DFT results

* Ba1 Pd1 S2 (No. 63), (001) in-plane biaxial strain of -2%: hybrid DFT (HSE06) longest distance from Ba to its first shell of neighbours 3.433 Å, strain normal to the (001) plane 1.231 %
* Ba3 Sn5 (No. 63), (001) in-plane biaxial strain of +3%: DFT (r2SCAN) longest distance from Ba to its first shell of neighbours 4.050 Å, strain normal to the (001) plane -1.421 %
* Ba2 Se3 Sr2 Te1 (No. 47), (001) in-plane biaxial strain of -2%: hybrid DFT (HSE06) longest distance from Ba to its first shell of neighbours 3.380 Å, strain normal to the (001) plane 1.424 %
* BaScAgSe3 (P21/m), -1.6% biaxial strain in the (001) plane: DFT (r2SCAN) longest distance from Ba to its first shell of neighbours 3.646 Å, strain normal to the (001) plane 1.698 %
* As2 Ba2 Hg1 (No. 36), (001) in-plane biaxial strain of -0.8%: hybrid DFT (HSE06) longest distance from Ba to its first shell of neighbours 3.477 Å
* BaCu2O3 (Cmmm), -0.5% biaxial strain in the (001) plane: DFT (r2SCAN) longest distance from Ba to its first shell of neighbours 2.797 Å, strain normal to the (001) plane 0.477 %
* Ba2Sc2O5 (Pbam), at 2 GPa: hybrid DFT (HSE06) longest distance from Ba to its first shell of neighbours 2.944 Å, change in volume -1.777 %
* BaCu2SiSe4 (I222), +0.8% uniaxial strain along [100]: hybrid DFT (HSE06) longest distance from Ba to its first shell of neighbours 3.400 Å, mean transverse strain -0.381 %
* Ba2 Bi2 O5 (No. 14), uniaxial strain ∥ [010]: +1.5%: DFT (r2SCAN) longest distance from Ba to its first shell of neighbours 3.147 Å, mean transverse strain -0.745 %
* Ba3 Ga4 Ge2 (No. 12), (001) in-plane biaxial strain of -1.5%: DFT (r2SCAN) (remark: doubtful) longest distance from Ba to its first shell of neighbours 3.636 Å
* BaMgF4 (Cmcm), +3% uniaxial strain along [010]: hybrid DFT (HSE06) longest distance from Ba to its first shell of neighbours 3.012 Å, mean transverse strain -0.356 %
* Ba2UP2O10 (C2/m), +2.25% biaxial strain in the (100) plane: hybrid DFT (HSE06) longest distance from Ba to its first shell of neighbours 3.350 Å, strain normal to the (100) plane -1.563 %